Computed values

Ge [Fd-3m], in shear on (001) along [100], other stresses relaxed; r²SCAN; bond length d of the most stretched Ge–Ge pair at a shear strain of 0%: 2.460 Å; bond length d of the most stretched Ge–Ge pair at a shear strain of 1.4%: 2.466 Å; bond length d of the most stretched Ge–Ge pair at a shear strain of 3.5%: 2.475 Å; bond length d of the most stretched Ge–Ge pair at a shear strain of 7%: 2.493 Å; bond length d of the most stretched Ge–Ge pair at a shear strain of 10.5%: 2.512 Å; bond length d of the most stretched Ge–Ge pair at a shear strain of 14%: 2.528 Å